First-principles data

Task: estimate the LAK ΔSCF on r2SCAN geometries result for an O atom (neighbours Ga at 1.78 Å (which has 4 O), Ga at 1.81 Å (4 O); 3.04 Å from the defect) at an O vacancy holding one H (charge -1; as H on metal; the missing O was bonded to 3 Ga; nearest metals Ga at 1.1 Å, Ga at 1.6 Å, Ga at 2.5 Å, Ga at 3.1 Å and Ga at 3.4 Å) in a-Ga2O3 (remark: not checked against measurements; a learned potential made the glass; metals trap two of the electrons, and in HSE06 such forms are almost never as stable as charge +1; without the cell's charged background, about 0.2 eV higher per unit of positive charge).
Answer: O 1s core-level binding energy shift relative to the O average in the defect-free film -0.88 eV